HfAuCl6 (P-1) by rVV10 → computed energy band gap 0.00 eV
Mg4S4SnTe (R3m) by DFT (r2SCAN) → mass per unit volume 3.807 g/cc, nearest-neighbor distance averaged over all atoms 2.679 Å, lattice parameter a 3.841 Å, mean distance d_avg of the 6 nearest atoms from the Mg site 2.686 Å
O3SbSc (R3m) by SOGGA11 → B0 54 GPa
CdPbS4Sr2 (P2/m) by PET-OMAD-S (machine-learned potential) → B0 58 GPa
KNa2O4P (I-42m) by AM05 → me* 0.50 m₀
BaLa2HfO6 (R3) by DFT (r2SCAN) → lattice parameter a 6.105 Å, cell length c 15.71 Å, mass per unit volume 6.774 g/cc, nearest-neighbor distance averaged over all atoms 2.212 Å, average nearest-neighbor distance around La (CN = 6) 2.445 Å
CuGaO2 (C2/m) by DFT (r2SCAN) → direction-averaged lattice contribution to the thermal conductivity at room temperature 38.65 W m-1 K-1, mean κ_lat of the monoisotopic crystal at room temperature 39.44 W m-1 K-1
Ge3N8Zr3 (R-3m) by DFT (PBEsol) → elastic stiffness c13 135.3 GPa, elastic stiffness c33 372.2 GPa, elastic stiffness c44 62.93 GPa, Poisson's ratio (Voigt–Reuss–Hill average) 0.336, vL (polycrystal) 7.112 km s⁻¹, isotropic aggregate VS 3.537 km s⁻¹